Calculated properties

V$_2$O$_2$Se (space group #109) was studied in LDA, where its density of states within about 0.2 eV of the Fermi level equals 0.885 states/eV per atom, its spin polarisation near the Fermi level equals 14.95 % and its largest spin moment on one atom equals 1.220 μB.
Within WC, Pt2GaSb (space group Pmn21) is found to have a density of states within about 0.2 eV of the Fermi level of 0.257 states/eV per atom.
Ag3Cu2In (space group P-6m2) (+3% biaxial strain in the (0001) plane, other dimensions held) was studied in PBE (remark: doubtful), where its density of states within about 0.2 eV of the Fermi level equals 0.282 states/eV per atom and its energy relative to the unstrained cell equals 16.11 meV/atom.
A 2D form of TiSnSe$_4$ (titanium tin selenide) (ε$_{biax}$ = -0.75% in plane) was studied in PBEsol, where its density of states within about 0.2 eV of the Fermi level equals 0.216 states/eV per atom.
Within r2SCAN+rVV10, the Ru-Pt compound Ru$_3$Pt (space group #221) is found to have a density of states within about 0.2 eV of the Fermi level of 0.973 states/eV per atom and a mean Fermi velocity of 6.057 10⁵ m/s.
L12 Pt$_3$Ti (space group #221) was studied in LDA, where its density of states within about 0.2 eV of the Fermi level equals 0.401 states/eV per atom and its mean Fermi velocity equals 2.584 10⁵ m/s.
Within LAK, WP (tungsten phosphide) (space group #109) is found to have a density of states within about 0.2 eV of the Fermi level of 0.500 states/eV per atom and a mean Fermi velocity of 4.956 10⁵ m/s.
Within RPBE, the Fe-Co-Ni compound FeCo$_2$Ni$_2$ (space group #139) is found to have a density of states within about 0.2 eV of the Fermi level of 1.092 states/eV per atom, a spin polarisation near the Fermi level of -71.20 % and a largest spin moment on one atom of 2.655 μB.
Within vdW-DF-cx, WC-type MoP (biaxially strained by +2% in the (10$\bar{1}$0) plane, cell otherwise fixed) is found to have a density of states within about 0.2 eV of the Fermi level of 0.404 states/eV per atom, a mean Fermi velocity of 6.016 10⁵ m/s, an energy relative to the unstrained cell of 19.70 meV/atom and a mean in-plane stress, positive in tension of 10.76 GPa.
delta′-NbN was studied in r2SCAN+SOC, where its density of states within about 0.2 eV of the Fermi level equals 0.177 states/eV per atom and its mean Fermi velocity equals 4.532 10⁵ m/s.
Within LDA (VWN), CuNi (space group P-6m2) (at 7.5 GPa) (remark: doubtful) is found to have a density of states within about 0.2 eV of the Fermi level of 0.841 states/eV per atom and a largest spin moment on one atom of 0.000 μB.
Within PBEsol, SnTiMoSe$_6$ (tin titanium molybdenum selenide) (space group #8) (same cell size and shape as SnTiMoS$_6$) (remark: doubtful) is found to have a density of states within about 0.2 eV of the Fermi level of 0.434 states/eV per atom.
HfTa2WC4 (space group R3m) was studied in rVV10, where its density of states within about 0.2 eV of the Fermi level equals 0.302 states/eV per atom.
BaNbMnSb2 (space group I-4m2) was studied in PBE, where its density of states within about 0.2 eV of the Fermi level equals 0.563 states/eV per atom, its spin polarisation near the Fermi level equals -28.14 % and its largest spin moment on one atom equals 3.620 μB.
NiSi (nickel silicide) (space group #59) (+3.6% equibiaxial strain in (001)) was studied in LDA (VWN), where its density of states within about 0.2 eV of the Fermi level equals 0.305 states/eV per atom and its mean Fermi velocity equals 5.513 10⁵ m/s.
Within r2SCAN, Cu (space group Fm-3m) is found to have a density of states within about 0.2 eV of the Fermi level of 0.286 states/eV per atom, a mean Fermi velocity of 11.39 10⁵ m/s, a shear modulus (Hill average) of 57.44 GPa, a Young's modulus (Hill average) of 154.2 GPa, an elastic constant C11 of 200.7 GPa and an elastic constant C12 of 143.7 GPa. As measured, it has a shear modulus of 46.4 GPa (annealed), a Young's modulus of 125 GPa (fcc, 298 K), a C11 of 168 GPa (fcc, single crystal) and a C12 of 121.4 GPa (cubic, single crystal, 298 K).